Calculated properties

Crystal  System  Theory  Remark  Result
bare anatase TiO2(101)  reaction Ti(CF3COO)3* + CF3COOH(g) → Ti(CF3COO)4* + H* (on O) at a top Ti atom (originally bonded to 5 O), 1.55 nm² cell  rev-vdW-DF2//r²SCAN+rVV10  not checked against measurements; a state may be metastable; the last uptake includes an O atom's return to its site  ligand-uptake reaction energy -1.41 eV
SiO2/Si(111) interface  Si dangling bond (backed by two O and one Si) (charge 0; spin moment 1 μB; 1.4 Å into the amorphous SiO2 from the interface; nearest its centre are Si at 0.0 Å, O at 1.6 Å and O at 1.7 Å) in a stack  PBEsol on HSE06 geometries  atoms' shifts narrowly missed their lab check; one small model of the interface  defect-induced Si 2p BE shift in the initial-state approximation (one atom, 0.0 Å from the defect center) 0.26 eV; defect-induced O 1s BE shift in the initial-state approximation (one atom, 1.6 Å from the defect center) 0.16 eV; defect-induced O 1s BE shift in the initial-state approximation (one atom, 1.7 Å from the defect center) 0.19 eV; defect-induced Si 2p BE shift in the initial-state approximation (one atom, 2.4 Å from the defect center) 0.15 eV; defect-induced Si 2p BE shift in the initial-state approximation (one atom, 3.1 Å from the defect center) 0.07 eV; defect-induced Si 2p BE shift in the initial-state approximation (one atom, 3.2 Å from the defect center) 0.05 eV
bare amorphous Al2O3  surface Al atom (bonded to 4 O; 2.4 Å below the adsorbate-free surface's top heavy atom) beside intact adsorbed ZnEt2, coverage 0.90 per nm²  HSE06 ΔSCF on r²SCAN+rVV10 geometries  its lab check passed, but had no case like this; one small patch, and a learned potential made the glass; its calibration, in a metal, may not carry over; at best metastable, as a reacted form is lower; a bond of the surface opens  Al 2p3/2 core ionization energy (relative to the vacuum level of the surface with no adsorbate, calibrated using one experimental peak) 80.14 eV
freestanding Hf0.5Zr0.5O2 membrane with (111) faces and 5 cation layers, derived from the centrosymmetric Pbcn polymorph  orientation referred to a 4.9 Å × 5.7 Å × 5.2 Å cell, cation planes alternately Hf and Zr, 2 surface O replaced 1:1 with NH per 48 Å² on each face  r²SCAN+rVV10  not checked against measurements; it may have no barrier to the lower form; sensitive to the arrangement of H; only metastable  effective coordination number (ECoN) of cation layer 1 from the higher-vacuum-level surface 4.8; effective coordination number (ECoN) of cation layer 2 from the higher-vacuum-level surface 5.8; effective coordination number (ECoN) of cation layer 3 from the higher-vacuum-level surface 5.8; effective coordination number (ECoN) of cation layer 4 from the higher-vacuum-level surface 5.9; effective coordination number (ECoN) of cation layer 5 from the higher-vacuum-level surface 4.8
aqueous cleavage of the Si-P bond of SiH2(OH)-PH2 (a cluster model of phosphorus-doped silicon) by OH⁻ with N(CH3)4⁺  3 extra explicit H2O, [preassociated etchant] = 1 M, associative mechanism  r²SCAN-D4/SMD//B3LYP-D4  this method missed its lab check  largest free energy barrier at 25 °C measured from the reactants or any preceding minimum 55.3 kJ/mol; decadic logarithm of the Eyring–Polanyi rate per bond in s⁻¹ at 25 °C with the pre-formed etchant complex at 1 mol dm⁻³ 3.1
N2H4* → NH2NH* + H* on Ru(0001) already carrying 5.9 × 10¹⁴ C2H5/cm²  supercell area of 1.02 nm²  RPBE//rev-vdW-DF2  -  activation barrier for the back reaction starting from separately adsorbed products 1.47 eV; transition-state energy relative to that on the clean surface, both referenced to the gas phase 1.16 eV
amorphous gallium-zinc oxide (5:1 Ga:Zn)  O atom (neighbours Ga at 1.83 Å (which has 4 O), Ga at 1.83 Å (4 O), Ga at 1.98 Å (5 O)), melt-quench model no. 7, without defects, 1 eV smearing, energy calibration from the experimental ZnO peak position  r²SCAN with a full core hole  such values missed their lab check; a learned potential made the glass  O K-edge onset energy (σ = 0.25 Mb) 532.95 eV; spectral centroid E_c of the oxygen K-edge absorption in the range 528 to 548 eV 539.06 eV; oxygen K-edge absorption peak energy (1st of 4 peaks) 534.6 eV; energy of the 2nd of 4 maxima in the oxygen K-edge X-ray absorption spectrum 536.8 eV; O K-edge XAS peak energy E_peak (3rd of 4) 541.0 eV; location of the 4th of 4 maxima in the O K-edge absorption cross-section 545.3 eV
(001) facet of SnF4  reaction Sn* + 4 F* + 3 Htfac(g) → Sn vacancy + SnF(tfac)3(g) + 3 HF(g) (tfac = trifluoroacetylacetonate) at a top Sn atom (originally bonded to 6 F), 1.65 nm² supercell  ωB97M-V//r²SCAN+rVV10  r2SCAN+rVV10 missed its lab check on which materials etch  ΔE_rxn per atom removed (overall reaction) 3.73 eV
reaction Mo((CH3)3CN)2Cl2* → Mo(CH3C(CH2)(CH3)N)((CH3)3CN)Cl2* + H* on Mo(110) precovered with 2.3 (CH3)3CN per nm²  supercell area of 1.75 nm²  harmonic transition-state theory on rev-vdW-DF2  this method missed its lab check on clean surfaces' barriers; it may split as it lands; may be too fast, as any rise to the separated fragments isn't counted  log10 k_fwd (s⁻¹) at 200 °C 7.5; log10 k_fwd (s⁻¹) at 300 °C 8.5; log10 k_fwd (s⁻¹) at 400 °C 9.3
B on Si's site near the interface of pseudomorphic Si0.75Ge0.25 on Si(001)  3.4 angstroms inside the Si0.75Ge0.25 from interface 1  TASK  one site in one model; shallow levels aren't counted  thermodynamically stable charge state for all Fermi levels in the Si0.75Ge0.25 gap -1 e
S-site Mg in free-standing 2H-MoS2 single layer  -  r²SCAN+rVV10  not checked against measurements  formation energy when neutral, from hcp Mg and α-S 2.80 eV
interstitial H in amorphous In-Ga-Zn oxide (In:Ga:Zn = 2:1:3)  162-atom sample no. 7  HSE06 (relaxed in HSE06) + transition-state theory with r²SCAN prefactors  a learned potential made the glass; the activation energy is too high, to judge by measurements  log10 of the defect diffusivity in cm²/s, charge +1, 100 °C -17.1; log10 of the defect diffusivity in cm²/s, charge +1, 200 °C -13.9; log10 of the defect diffusivity in cm²/s, charge +1, 300 °C -11.8; log10 of the defect diffusivity in cm²/s, charge +1, 400 °C -10.3